formula, space group, case, functional, remark, E_form [eV/atom]
Li2InGa4, C2/m, -, r2SCAN, doubtful: it includes the strain energy of another functional's geometry, -0.1
HfZrLiCuSn4, Pmm2, -, AM05, doubtful: it includes the strain energy of another functional's geometry, -0.3
NbCo2Ag, Pm-3m, -, rMS-RPBEl, -, 0.2
Pb3Sn3S4Se2, P3m1, -, MS0, doubtful: it includes the strain energy of another functional's geometry, -0.4
URh2Sn2, I4/mmm, -, PBEsol, not the ground state, -0.1
ZnAl2SnO6, R3, "R3 ordering, 23% unlike pairs", SevenNet-l3i5 (machine-learned potential), -, -2.2
Zr3NbTa6Si8, P1, -, r2SCAN, -, -0.8
Re3VS4Te4, R3m, -, MACE-MPA-0 (machine-learned potential), -, -0.5